1. tetragonal Br5 Cs2 Sc1 (I4mm, No. 107): r²SCAN+rVV10 distance between the nearest scandium and bromine atoms 2.46 Å, distance between the nearest cesium and bromine atoms 3.73 Å
2. trigonal Dy1 K1 O8 Se2 (P3̄, No. 147): r2SCAN distance between the nearest selenium and oxygen atoms 1.61 Å, distance between the nearest dysprosium and oxygen atoms 2.23 Å, distance between the nearest potassium and oxygen atoms 3.06 Å